Computed values

At the PBE+D3(BJ) level, a sheet of TiSnSe4 (P2/m) (4 layers) shows a density of states within about 0.2 eV of the Fermi energy of 0.273 states/eV per atom.
At the PBE level, Al2AsPO8 (I-4, no. 82) shows a ρ of 2.416 g/cc, a mean nearest-neighbour distance of 1.650 Å, a lattice constant a of 7.240 Å, a cell length c of 15.10 Å, an average distance d_avg from As to the 4 nearest atoms of 1.714 Å and an average distance d_avg from P to the 4 nearest atoms of 1.544 Å.